Simulation summary

HSE06 on r2SCAN geometries run on α-Ga2O3 (R-3c) containing 2.6×10²¹ cm⁻³ substitutional Hf on Ga sites (6.25% site fraction), neutral dopants in a periodic supercell, undoped r2SCAN lattice parameters, without SOC (remark: this method missed its lab check) finished: EF − E_VBM = 6.441 eV, optical (conductivity) effective mass of electrons = 0.525 mₑ, bare free-carrier plasmon energy = 2.61 eV
r2SCAN run on Zn2SnO4 (P4122) with a 3.12% W fraction on the Zn sublattice (7.7×10²⁰ cm⁻³), dopants: neutral and periodic, site neighbors: 6 O, lattice: undoped r2SCAN, site symmetry: 2, SOC: off (remark: the same calculation in HSE06 missed its lab check) finished: EF − E_VBM = 2.971 eV, blue shift of the absorption edge = 0.958 eV, optical (conductivity) effective mass of electrons = 0.410 mₑ, bare free-carrier plasmon energy = 1.61 eV
r2SCAN run on GaN (P63mc) with Ti on 6.25% of the Ga sites (2.7×10²¹ cm⁻³), periodic array of neutral dopants, at the undoped r2SCAN lattice, site symmetry m, no spin-orbit coupling (remark: the same calculation in HSE06 missed its lab check; another form is close in energy, and other methods may prefer it; the band is ill-defined, so it's taken as rigid; dopant states pin the Fermi level, so the carrier count is an estimate) finished: EF − E_VBM = 3.168 eV, blue shift of the absorption edge = 0.910 eV
LAK on r2SCAN geometries run on heavily silicon-doped InAlP2 (P-4m2) with 12.5% indium-site substitution (1.4×10²¹ cm⁻³), ordered alloy, neutral dopants in a periodic supercell, undoped r2SCAN lattice parameters, without SOC (remark: the same calculation in HSE06 missed its lab check; the Fermi level is uncertain; the sampled k-points may miss some valleys) finished: EF − E_VBM = 2.572 eV
TASK on r2SCAN geometries run on arsenic-doped SnO2 (P42/mnm) with [As_Sn] = 5.7×10²⁰ cm⁻³ (2.08% of that sublattice), neutral dopants in a periodic supercell, undoped r2SCAN lattice parameters, without SOC (remark: the same calculation in HSE06 missed its lab check) finished: EF − E_VBM = 3.197 eV, blue shift of the absorption edge = 0.672 eV, optical (conductivity) effective mass of electrons = 0.386 mₑ, bare free-carrier plasmon energy = 1.43 eV
LAK on r2SCAN geometries run on selenium-doped P6₃mc InN with 1.39% substitution on the nitrogen sublattice (4.5×10²⁰ dopant atoms/cm³), neutral dopants in a periodic supercell, undoped r2SCAN lattice parameters, without SOC (remark: the same calculation in HSE06 missed its lab check) finished: EF − E_VBM = 1.532 eV, blue shift of the absorption edge = 1.289 eV, optical (conductivity) effective mass of electrons = 0.326 mₑ, bare free-carrier plasmon energy = 1.37 eV
r2SCAN run on Zr-substituted InAs (F-43m, 3.12% Zr occupancy on the In site, 5.6×10²⁰ cm⁻³), periodic array of neutral dopants, at the undoped r2SCAN+rVV10 lattice, site symmetry 222, no spin-orbit coupling (remark: the same calculation in HSE06 missed its lab check; another form is close in energy, and other methods may prefer it; dopant states pin the Fermi level, so the carrier count is an estimate) finished: EF − E_VBM = 1.168 eV, blue shift of the absorption edge = 1.080 eV
HSE06 on r2SCAN geometries run on S-substituted AlAs (F-43m, 3.12% S occupancy on the As site, 6.8×10²⁰ cm⁻³), neutral dopants in a periodic supercell, undoped r2SCAN lattice parameters, without SOC (remark: this method missed its lab check) finished: EF − E_VBM = 2.412 eV, optical (conductivity) effective mass of electrons = 0.399 mₑ, bare free-carrier plasmon energy = 1.54 eV
r2SCAN run on Zn2SnO4 (P4122) with Ce on 12.5% of the Zn sites (3.1×10²¹ cm⁻³), periodic array of neutral dopants, site beside 4 O, at the undoped r2SCAN lattice, no spin-orbit coupling (remark: the same calculation in HSE06 missed its lab check) finished: EF − E_VBM = 3.966 eV, blue shift of the absorption edge = 1.960 eV, optical (conductivity) effective mass of electrons = 0.610 mₑ, bare free-carrier plasmon energy = 2.64 eV
LAK on r2SCAN geometries run on heavily phosphorus-doped ZnO (P63mc, 2.78% of the zinc replaced, 1.2×10²¹ dopant atoms/cm³), neutral dopant array, unrelaxed cell (undoped r2SCAN lattice), site symmetry m, SOC off (remark: the same calculation in HSE06 missed its lab check; another form is close in energy, and other methods may prefer it) finished: EF − E_VBM = 2.665 eV, blue shift of the absorption edge = 1.338 eV, optical (conductivity) effective mass of electrons = 0.511 mₑ, bare free-carrier plasmon energy = 1.78 eV
TASK on r2SCAN geometries run on Cl-doped cubic SrTiO3 (Pm-3m) with 1.23% of the O sites substituted (6.2×10²⁰ cm⁻³), neutral dopants in a periodic supercell, undoped r2SCAN lattice parameters, without SOC (remark: the same calculation in HSE06 missed its lab check; forms that distort the whole host were lower) finished: EF − E_VBM = 2.884 eV, optical (conductivity) effective mass of electrons = 0.746 mₑ, bare free-carrier plasmon energy = 1.07 eV
r2SCAN run on InAlP2 (P-4m2) with 1.56% of the P sites occupied by Te (3.4×10²⁰ cm⁻³), ordered alloy, neutral dopants in a periodic supercell, undoped r2SCAN lattice parameters, without SOC (remark: the same calculation in HSE06 missed its lab check; the sampled k-points may miss some valleys) finished: EF − E_VBM = 2.075 eV, optical (conductivity) effective mass of electrons = 0.433 mₑ, bare free-carrier plasmon energy = 1.04 eV
r2SCAN run on BP (F-43m) with 3.12% of the P atoms replaced by S (1.3×10²¹ cm⁻³), neutral dopants in a periodic supercell, undoped r2SCAN lattice parameters, without SOC (remark: the same calculation in HSE06 missed its lab check) finished: EF − E_VBM = 1.692 eV, optical (conductivity) effective mass of electrons = 0.434 mₑ, bare free-carrier plasmon energy = 2.06 eV
r2SCAN run on InAlP2 (P-4m2) with S on 3.12% of the P sites (6.8×10²⁰ cm⁻³), ordered alloy, periodic array of neutral dopants, at the undoped r2SCAN lattice, no spin-orbit coupling (remark: the same calculation in HSE06 missed its lab check; the sampled k-points may miss some valleys) finished: EF − E_VBM = 2.178 eV, optical (conductivity) effective mass of electrons = 0.436 mₑ, bare free-carrier plasmon energy = 1.47 eV
LAK on r2SCAN geometries run on InAlP2 (space group P-4m2) in which Si replaces 3.12% of the Al atoms (3.4×10²⁰ cm⁻³), ordered alloy, neutral dopants in a periodic supercell, undoped r2SCAN lattice parameters, without SOC (remark: the same calculation in HSE06 missed its lab check; the sampled k-points may miss some valleys) finished: EF − E_VBM = 2.443 eV, optical (conductivity) effective mass of electrons = 0.479 mₑ, bare free-carrier plasmon energy = 0.989 eV